Computed values

| formula | space group | theory | resistivity times mean free path along worst axis [×10⁻¹⁶ Ω m²] |
|---|---|---|---|
| rhombohedral Ca2Cu2Zn15 | R-3m | DFT-r2SCAN | 17.6 |